First-principles data

| Formula | Case | Theory | Remark | Transition-state energy relative to the gas-phase reactant [eV] |
|---|---|---|---|---|
| dissociation of adsorbed N2H4 into 2 adsorbed NH2 on Mo(110) at a Cl precoverage of 5.3 nm⁻² | 1.12 nm² cell | RPBE//rev-vdW-DF2 | the layer rearranges into a higher form than its reference, and a lower one may exist; any barrier to entering the layer is left out | -0.20 |